Computed values

According to PBEsol, K2SrCdBi2 (space group #115) has a shear modulus (Hill average) of 9.98 GPa, a Young's modulus (Hill average) of 25.49 GPa, an energy of mixing from KSrBi and KCdBi in the P4/nmm structure of -29.57 meV/atom, a Poisson's ratio (Hill average) of 0.277, a longitudinal speed of sound in a polycrystal of 2.506 km/s and a transverse speed of sound in a polycrystal of 1.392 km/s.

According to BEEF-vdW, a neutral Cu monovacancy (VCu) (4-fold site) in Ca2Cu3ZnGe4 (space group #115) (relative to the pure elements, supercell of 30 atoms) (remark: doubtful: it includes the strain energy of another functional's geometry) has a defect formation energy of 0.95 eV.

At the PBEsol level, a Fe-for-Pt substitution (FePt) (next to 12 Pt) in CrPt7 (space group #225) (doped with 3.57% iron) shows a density of states within about 0.4 eV of the Fermi level of 1.204 states/eV per atom, a spin polarisation near the Fermi level of 27.50 %, a net spin moment of the cell of 16.8 μB and a largest spin moment on one atom of 3.210 μB.

At the HSE12s level, the (101) surface of Y5PtAu4 (space group #123) (6.9 Å thin film) shows a work function of 3.32 eV.

According to r2SCAN+rVV10, NbV3Cr2Co2 (space group #107) (remark: doubtful) has a density of states within about 0.4 eV of the Fermi level of 0.736 states/eV per atom, a spin polarisation near the Fermi level of 64.83 % and a largest spin moment on one atom of 1.298 μB.

According to r2SCAN+D3(BJ), As substituting for S in Zn4SSe2Te (space group R3m) (1 in 4) has a computed widest gap near the Fermi level of 1.363 eV and a computed gap between filled and empty levels of 0.000 eV.

According to PBEsol, PtNi2Cu3 (space group #166) has a transverse speed of sound in a polycrystal of 2.447 km/s and an elastic Debye temperature of 360.4 K.

According to OFR2, SrMgAg (space group #129) has a computed band gap of 0.00 eV.

At the PBEsol level, the (100) surface of Sb5Se5S2 (space group #12) (13.1 Å thin film) (remark: doubtful) shows a work function of 4.43 eV.

At the r2SCAN level, a Cd-for-Al substitution (CdAl) (site 1 of 4) in Ga2Al2NP3 (space group #6) (1 of 8 replaced) shows a computed widest gap near the Fermi level of 0.576 eV and a computed gap between filled and empty levels of 0.000 eV.

According to HSE06, a Ni-for-Fe substitution (NiFe) in ScCoFeGe2 (space group #119) (1 of 5 replaced) has a density of states within about 0.4 eV of the Fermi level of 0.309 states/eV per atom.

According to PBEsol, the (100) surface of ordered Ge0.4Si0.6 (space group #15) (8.7 Å thick hydrogen-passivated film) has a computed band gap of 1.49 eV.